Computed values

Task: estimate the detailed balance with unit sticking on r2SCAN+rVV10//rev-vdW-DF2 result for PF3 adsorbed on CsCl-type RuSi(110) with Ru/Si termination (remark: the same calculation in rev-vdW-DF2 missed its lab check on binding energies).
Answer: log10 of the rate constant for desorption in s⁻¹ at 200 °C -2.5, log10 of the rate constant for desorption in s⁻¹ at 300 °C 0.8 and log10 of the rate constant for desorption in s⁻¹ at 400 °C 3.1

Q: What does detailed balance with unit sticking on optB88-vdW//rev-vdW-DF2 give for HCHO adsorbed on Al/Sc-terminated Al3Sc(111) (remark: the same calculation in rev-vdW-DF2 missed its lab check on binding energies)?
A: The log10 of the rate constant for desorption in s⁻¹ at 200 °C is -5.9, the log10 of the rate constant for desorption in s⁻¹ at 300 °C is -1.9 and the log10 of the rate constant for desorption in s⁻¹ at 400 °C is 0.9.

Task: estimate the detailed balance with unit sticking on r2SCAN+rVV10//rev-vdW-DF2 result for NHCHCHNH/NiAl(110) with mixed Al/Ni termination (remark: the same calculation in rev-vdW-DF2 missed its lab check on binding energies).
Answer: log10 of the rate constant for desorption in s⁻¹ at 200 °C -8.1, log10 of the rate constant for desorption in s⁻¹ at 300 °C -3.4 and log10 of the rate constant for desorption in s⁻¹ at 400 °C -0.1

Task: estimate the detailed balance with unit sticking on rev-vdW-DF2 result for HBr adsorbed on Si-terminated TiSi(210) (axes b < c < a) (remark: this method missed its lab check on binding energies).
Answer: log10 of the rate constant for desorption in s⁻¹ at 200 °C 9.5, log10 of the rate constant for desorption in s⁻¹ at 300 °C 10.3 and log10 of the rate constant for desorption in s⁻¹ at 400 °C 10.9